| formula | space group | case | method | density [g/cm³] | cohesive energy [eV/atom] | states at Fermi level [per eV per atom] |
|---|---|---|---|---|---|---|
| ditungsten trinitride | P6₃/mmc | non-spin-polarized | r²SCAN | 12.17 | 6.25 | 0.347 |